{"formula": "MgO", "case": "Co dopant on a Mg site (Co_Mg), total magnetic moment 1 μB for q = +2 and 0 μB for q = +1", "xc": "HSE06 hybrid DFT", "remark": "the spin is unsure; such barriers missed their lab check, and real ones can be far lower", "height of the crossing point above the initial-state minimum in the configuration coordinate diagram, hole capture at q = +1 [eV]": 0.06, "hole capture barrier from Marcus theory (initial charge state +1) [eV]": 0.07}
{"formula": "amorphous Ga-Zn oxide (Ga:Zn = 1:5)", "case": "O atom (of a hydroxyl; neighbours Zn at 1.92 Å (which has 4 O), Zn at 2.07 Å (4 O), Zn at 2.09 Å (4 O); H at 0.997 Å; 1.0 Å from the defect) at interstitial H (charge +1; as a hydroxyl; nearest metals Zn at 2.3 Å, Zn at 2.4 Å, Zn at 2.5 Å, Zn at 2.7 Å and Zn at 3.0 Å)", "xc": "LAK with a full core hole on r²SCAN geometries", "remark": "such values missed their lab check; a learned potential made the glass", "O K-edge XANES onset shift (same atom, with defect minus without) [eV]": 2.04, "E_centroid(with defect) − E_centroid(without defect) for the same atom's O K-edge absorption [eV]": 1.29}
{"formula": "Zr_Al defect near the interface between amorphous ZrO2 and the amorphous Al2O3 beneath it", "case": "d = 0.8 Å from interface 1 into a-Al2O3, local coordination 5 × O", "xc": "HSE06 hybrid DFT", "remark": "one site in one model; the glass itself may hold the carrier; includes a wider rearrangement of the stack; not converged with the cell's size; this method missed its lab check; includes rebonding", "optical (vertical) transition level ε_opt(0→+1) with respect to the valence band maximum of amorphous ZrO2 [eV]": 2.86, "relaxation energy after the vertical transition from charge 0 to +1 [eV]": 1.43, "total mass-weighted displacement, +1/0 [amu^½ Å]": 5.1}
{"formula": "GaN (hexagonal, P63mc) with 6.25% Sc occupancy on the Ga site (2.7×10²¹ cm⁻³)", "case": "periodic charge-neutral doping, pristine r2SCAN lattice constants", "xc": "r2SCAN meta-GGA", "remark": "not checked against measurements", "mean linear strain ε_lin if the fixed-cell constraint were released [%]": 0.534, "eigenstrain along the c axis [%]": 0.394, "basal-plane strain upon cell relaxation [%]": 0.604, "fractional lattice constant change divided by dopant number density [Å^3]": 1.94, "theoretical bandgap variation arising from impurity-induced lattice strain alone [eV]": -0.101}
{"formula": "bare (001) surface of monoclinic HfO2", "case": "surface Hf atom (bonded to 4 O, and to F of the adsorbate; 0.9 Å below the adsorbate-free surface's top heavy atom) beside intact adsorbed BF3, 0.95 nm⁻² coverage", "xc": "HSE06 ΔSCF on r²SCAN+rVV10 geometries", "remark": "its lab check passed, but had no case like this; the surface is metastable, as it has a lower form; partly dissociated, with a bond stretched by over 18%; at best metastable, as a reacted form is lower; a bond of the surface opens; less sure for a transition metal in a compound", "Hf 4f7/2 chemical shift referenced to the substrate's own Hf 4f7/2 line [eV]": 0.29}
{"formula": "free-standing (110)-oriented anatase TiO2 film (I41/amd, 12 cation layers thick)", "case": "double-sided H2O adsorption, 3 per side per 25 Å² cell", "xc": "r²SCAN+rVV10", "remark": "not checked against measurements; some molecules are loosely bound and turn easily; sensitive to the arrangement of H; the k-mesh can miss a band edge", "E_EA from the bulk CB edge on the high-vacuum-level side of the film [eV]": 3.64, "bulk-based EA of the surface with the lower E_vac [eV]": 3.59}
{"formula": "one W atom on free-standing pristine monolayer 1T-PtS2", "xc": "r²SCAN+rVV10", "remark": "not checked against measurements; assumes that the spin changes freely; at its deepest site the atom has taken the place of one Pt, which it pushed off", "ΔE‡ for passage through the sheet from the most stable site [eV]": 1.97}
{"formula": "NbAl3", "sg": "I4/mmm", "case": "Ca on Nb's site, rich limits set by the pure elements or spontaneous vacancies, ignoring other compounds", "xc": "r2SCAN meta-GGA", "remark": "not checked against measurements", "solution energy of Ca under Nb-rich conditions, relative to bulk Ca [eV]": 2.82, "solution energy of Ca under Al-rich conditions, relative to bulk Ca [eV]": 0.90}
{"formula": "Al(CH3)2Cl* → Al(CH3)Cl* + CH3* on Al/Ru-terminated RuAl(110)", "xc": "harmonic transition-state theory on RPBE//rev-vdW-DF2", "remark": "it probably has a faster way to split", "log10(k_1/s⁻¹), forward step, T = 200 °C": 11.5, "log10(k_1/s⁻¹), forward step, T = 300 °C": 11.7, "log10(k_1/s⁻¹), forward step, T = 400 °C": 11.8, "log10 of the backward rate constant in site⁻¹ s⁻¹ at 300 °C and unit coverages": 9.8, "log10 of the reaction probability per gas-surface collision at 300 °C": -0.1}
{"formula": "TiN", "sg": "Fm-3m", "case": "(7 11 9) surface, unreconstructed, vicinal to Ti-ended (111), second lowest-energy edge termination in PBEsol at midway chemical potentials, whose least coordinated atom is Ti with 2 neighbours, stoichiometric", "xc": "DFT (PBEsol)", "remark": "not checked against measurements", "specific surface energy (chemical potentials midway between the pure elements' limits) [J/m^2]": 4.0}
{"formula": "amorphous InGaZnO4 with 6.9 OH groups/nm²", "case": "Hf atom (in C4H13HfN2O; bonded to O and 2 N, and to 2 O of the surface) of the adsorbed product of the step O-Hf(NMe2)3* + H2O → O-Hf(NMe2)2(OH)* + HNMe2 (earlier: Hf(NMe2)4 binds at O-H and loses NMe2 as HNMe2), 0.86 nm⁻² coverage", "xc": "r²SCAN+rVV10", "remark": "one small patch, and a learned potential made the glass; the surface is metastable, as it has a lower form; the product may have lower forms", "r(Hf-O) [Å]": 2.04, "minimum Hf–N bond length [Å]": 2.05, "maximum Hf–N bond length [Å]": 2.26, "distance from Hf to the nearest surface O atom [Å]": 1.92, "maximum Hf–O bond distance to the substrate [Å]": 2.14, "height relative to the topmost heavy atom of the surface before adsorption [Å]": 0.1}
{"formula": "zinc-blende BP", "sg": "F-43m", "case": "Ni on B's site, charge +1, no free-carrier scattering, 1e20 defects/cm³, 300 K, relaxation-time approximation", "xc": "r²SCAN + T-matrix and Boltzmann transport", "remark": "this method missed its lab check on dopants that give free carriers; rough, as its electronic state depends on the k-points", "frequency at which the cumulative κ_L reaches 50% of its total [THz]": 4.7, "phonon MFP Λ at κ_cum/κ_L = 50% [nm]": 83}
{"formula": "Zr(NEtMe)4 adsorbed on fluorinated bixbyite In2O3(111), with 3.4 bridging F per nm²", "case": "associative (non-dissociative) adsorption at 0.56 nm⁻²", "xc": "ωB97M-V//r²SCAN+rVV10", "remark": "not checked against measurements; a bond of the surface opens", "adsorption energy, defined as E(adsorbate/surface) − E(surface) − E(free adsorbate) [eV]": -2.97}
{"formula": "Ta2AlC", "sg": "P63/mmc", "case": "vacancy-mediated migration of Bi, substitutional on the Al site, paired with V_Al", "xc": "r2SCAN meta-GGA", "Bi magnetic moment at the saddle point [μ_B]": 0, "relaxation volume ΔV_rel at the transition state [Å^3]": 7.0, "minimum Bi-Ta distance at the transition state [Å]": 2.85, "minimum Bi-Al distance at the transition state [Å]": 2.94}
{"formula": "[Sn(C3H2O4)2]²⁻ in aqueous solution", "case": "seesaw, singlet, ligand bound by 4 carboxyl O; ligand, in any protonation state: malonate", "xc": "B3LYP-D4/C-PCM with no outer waters", "min. Sn–O bond length (ligand carboxyl O) [Å]": 2.200, "longest Sn–O coordination bond length to a carboxyl donor atom [Å]": 2.340}
{"formula": "amorphous indium zinc oxide with an atomic In:Zn ratio of 5:1", "case": "Zn atom (bonded to 4 O; 2.66 Å from the defect) at interstitial H (charge -1; as H on metal; nearest metals In at 1.9 Å, In at 2.0 Å, Zn at 2.7 Å, In at 3.2 Å and In at 3.4 Å)", "xc": "HSE06 on r²SCAN geometries", "remark": "such values missed their lab check; a learned potential made the glass; usually not the lowest form at this charge", "⁶⁷Zn NQCC (C_Q) [MHz]": -13.7}